Formula & Symmetry & System & Functional & Result & lab value \\
\hline
indium(III) nitride (InN) & - & (10$\bar{1}$0) slab, 6.2-Å-thick slab & PBE & electron affinity 4.56 eV & InN (P63mc): electron affinity 5.7 eV \\
thortveitite-type yttrium pyrosilicate (110) surface & - & 5.4-Å-thick slab & MACE-MPA-0+D3(BJ) (machine-learned potential) & surface energy 1.34 J/m² & - \\
Pt$_2$TeS$_3$ & - & nanosheet & SevenNet-l3i5 (machine-learned potential) & formation energy -0.34 eV per atom & - \\
dicalcium germanide (Ca$_2$Ge) & Pnma & (010) slab, 9.6-Å-thick slab & LDA & calculated smallest direct gap 0.287 eV & - \\